Calculated properties

Calculations on a surface Ga atom (bonded to 3 As, and to Cl of the adsorbate; 0.3 Å below the adsorbate-free surface's top heavy atom) beside the adsorbed product of the step HfCl4 → HfCl3* + Cl* on clean GaAs(110) (areal coverage of 0.74 per square nanometer) with r2SCAN+rVV10 (remark: the product may have lower forms) yield a min. Ga-As bond distance of 2.43 Å, a largest bond length d(Ga–As) of 2.56 Å and a length of the Ga-Cl bond to the adsorbed species of 2.19 Å.